First-principles data

formula & space group & case & theory & result \\
\hline
ZnBeO2 & P3m1, No. 156 & -1.5% biaxial strain parallel to (0001) & DFT (PBE) & lowest optical phonon at the zone centre (negative if imaginary) 174.9 cm⁻¹; mean electronic relative permittivity 3.884; long-wavelength refractive index (mean over directions) 1.971; birefringence (extraordinary less ordinary index) 0.071 \\
ZnTe & - & biaxially strained by -3% in the (110) plane, cell otherwise fixed & DFT (PBE) & lowest optical phonon at the zone centre (negative if imaginary) 185.0 cm⁻¹ \\
AuCu3-type Sn3La & - & +1.5% strain applied along the [001] axis & PET-MAD-S 1.6 (machine-learned potential) & lowest optical phonon at the zone centre (negative if imaginary) 38.11 cm⁻¹ \\
orthorhombic SiSe2 & Ibam & +0.75% biaxial strain in the (001) plane & rev-vdW-DF2 & lowest optical phonon at the zone centre (negative if imaginary) 51.41 cm⁻¹ \\
L10 AuCu & P4/mmm & +1% biaxial strain in the (001) plane, other dimensions held & r2SCAN meta-GGA & lowest optical phonon at the zone centre (negative if imaginary) 130.3 cm⁻¹ \\
ordered Sc0.5In0.5N & P3m1, No. 156 & - & MACE-MPA-0 (machine-learned potential) & lowest optical phonon at the zone centre (negative if imaginary) 113.3 cm⁻¹ \\
Ti2ZrHfSe8 & Cmm2, No. 35 & - & SevenNet-0+D3(BJ) (machine-learned potential) & lowest optical phonon at the zone centre (negative if imaginary) -29.02 cm⁻¹ \\
MgZnO2 & P3m1 & - & DFT-LDA & lowest optical phonon at the zone centre (negative if imaginary) 127.4 cm⁻¹ \\
NiAl & R-3m & +1.6% biaxial strain in the (0001) plane, other dimensions held & PET-OMat-S (machine-learned potential) & lowest optical phonon at the zone centre (negative if imaginary) 189.3 cm⁻¹ \\
B3InP4 & P-4m2, No. 115 & - & GFN1-xTB (tight binding) & lowest optical phonon at the zone centre (negative if imaginary) -82.67 cm⁻¹ \\
AlB2-type YB2 & - & - & MACE-MPA-0 (machine-learned potential) & lowest optical phonon at the zone centre (negative if imaginary) 324.0 cm⁻¹ \\
BeCuAs & P63/mmc, No. 194 & - & PET-MAD-S 1.6 (machine-learned potential) & lowest optical phonon at the zone centre (negative if imaginary) -150.3 cm⁻¹ \\